First-principles data

| Crystal | Symmetry | Theory | ΔE_mix vs. I-4m2 Mg2Hg3S4Se and I-4m2 Mg2Hg3Te4Se [meV atom⁻¹] |
|---|---|---|---|
| orthorhombic Hg3Mg2SSeTe3 | C222_1 | PBEsol | 40.67 |